Computed values

Q: What does PBEsol give for LuGaO3 (No. 12)?
A: The me* is 0.34 m0.

Q: What does PBEsol give for a sheet of In2Ga2SeS3?
A: The me* is 0.21 m0.

Q: What does LDA give for a freestanding sheet of r-BN (No. 160) (1 monolayer)?
A: The me* is 0.92 m0.

Q: What does r2SCAN+D3(BJ) give for a sheet of Cd3Br4Cl2 (P-1) (1 layer)?
A: The me* is 0.41 m0.